DFT results

With GGA-PBEsol, we obtain for Mo2VN3 (R32, no. 155) a bulk modulus of 375 GPa.